DFT results

At the r2SCAN+rVV10 level, Al(111) on ScAlN2(110) [wurtzite (10-10)], lattice match 3 shows a shortest distance across of 1.90 Å and an interface dipole of 1.59 eV.

At the r2SCAN+rVV10 with HSE06 band edges level, an AlInP2(001) [zincblende (100)]/Cu2ZnSnS4(001) junction, lattice match 2 shows a valence offset (film less substrate) of -0.204 eV and a conduction offset (film less substrate) of 0.653 eV.